Computed values

Calculations on the reaction cyclo[C(CH(CH3)2)CHCH2C(CH3)CHCH]* → cymene* + H* on Ru(0001) (cymene: p-cymene) with harmonic transition-state theory on RPBE//rev-vdW-DF2 yield a log10 of the forward rate constant in s⁻¹ at 200 °C of 9.6, a log10 of the forward rate constant in s⁻¹ at 300 °C of 10.3, a log10 of the forward rate constant in s⁻¹ at 400 °C of 10.8 and a log10 of the site-normalized backward rate constant in s⁻¹ at unit coverages, 300 °C of 3.5.

With harmonic transition-state theory on RPBE//rev-vdW-DF2, we obtain for the reaction SiF2* → SiF* + F* on Mo(111) a log10 of the forward rate constant in s⁻¹ at 200 °C of 11.2, a log10 of the forward rate constant in s⁻¹ at 300 °C of 11.5, a log10 of the forward rate constant in s⁻¹ at 400 °C of 11.7, a log10 of the site-normalized backward rate constant in s⁻¹ at unit coverages, 300 °C of 5.5 and a common logarithm of the reaction probability per molecule striking the surface from the gas at 300 °C of 0.0.

Calculations on CHCCHCHCHC* → CHCCH* + CHCHC* on Rh(211) with harmonic transition-state theory on optB88-vdW//rev-vdW-DF2 (remark: the same calculation in rev-vdW-DF2 missed its lab check on barriers) yield a log10 of the forward rate constant in s⁻¹ at 200 °C of -1.1, a log10 of the forward rate constant in s⁻¹ at 300 °C of 1.5, a log10 of the forward rate constant in s⁻¹ at 400 °C of 3.3 and a log10 of the site-normalized backward rate constant in s⁻¹ at unit coverages, 300 °C of 1.6.

With harmonic transition-state theory on RPBE//rev-vdW-DF2, we obtain for *CFO → *CO + *F over Ir(211) (remark: the saddle is mainly another motion than the bond's breaking) a log10 of the forward rate constant in s⁻¹ at 200 °C of 8.9, a log10 of the forward rate constant in s⁻¹ at 300 °C of 9.6, a log10 of the forward rate constant in s⁻¹ at 400 °C of 10.2 and a log10 of the site-normalized backward rate constant in s⁻¹ at unit coverages, 300 °C of -1.3.

Calculations on the reaction CH3NH2* → CH3* + NH2* on Si-terminated CoSi2(111) with harmonic transition-state theory on rev-vdW-DF2 (remark: this method missed its lab check on barriers) yield a log10 of the forward rate constant in s⁻¹ at 200 °C of -4.7, a log10 of the forward rate constant in s⁻¹ at 300 °C of -1.4, a log10 of the forward rate constant in s⁻¹ at 400 °C of 1.0, a log10 of the site-normalized backward rate constant in s⁻¹ at unit coverages, 300 °C of -7.2 and a common logarithm of the reaction probability per molecule striking the surface from the gas at 300 °C of -8.4.

Calculations on cleavage of a bond to I in SiI2OCH(CH2N(CH3)2)(CH3)* forming SiIOCH(CH2N(CH3)2)(CH3)* and I* on δ-Ni2Si(100) with Ni termination (lattice constants b < a < c) with harmonic transition-state theory on RPBE//rev-vdW-DF2 yield a log10 of the forward rate constant in s⁻¹ at 200 °C of 10.9, a log10 of the forward rate constant in s⁻¹ at 300 °C of 11.1, a log10 of the forward rate constant in s⁻¹ at 400 °C of 11.3 and a log10 of the site-normalized backward rate constant in s⁻¹ at unit coverages, 300 °C of 6.3.

Calculations on the reaction Al(N(CH3)2)(hfac)* → Al(N(CH3)2)* + hfac* on Al-terminated θ-CuAl2(001) (hfac: hexafluoroacetylacetonate) with harmonic transition-state theory on optB88-vdW//rev-vdW-DF2 (remark: the same calculation in rev-vdW-DF2 missed its lab check on barriers; the barrier may be too low, as DFT didn't follow the whole path; the barrier may be far too high, as the path may not begin at the reactant's lowest pose) yield a log10 of the forward rate constant in s⁻¹ at 200 °C of 2.8, a log10 of the forward rate constant in s⁻¹ at 300 °C of 4.5 and a log10 of the forward rate constant in s⁻¹ at 400 °C of 5.8.

With harmonic transition-state theory on rev-vdW-DF2, we obtain for the reaction Ti(NH3)Cl4* → Ti(NH2)Cl4* + H* on N/Ti-terminated TiN(100) (remark: this method missed its lab check on barriers; a much lower path may exist) a log10 of the forward rate constant in s⁻¹ at 200 °C of -4.7, a log10 of the forward rate constant in s⁻¹ at 300 °C of -1.8, a log10 of the forward rate constant in s⁻¹ at 400 °C of 0.3 and a log10 of the site-normalized backward rate constant in s⁻¹ at unit coverages, 300 °C of 5.4.